Computed values

## SiO2/GaN system (polar GaN orientations), model's only Ga atom bonded to three N in the GaN in a stack
PBEsol on HSE06 geometries results
remark: atoms' shifts narrowly missed their lab check; one small model of the interface
initial-state Ga 2p binding-energy shift (relative to the mean line inside the GaN): 0.74 eV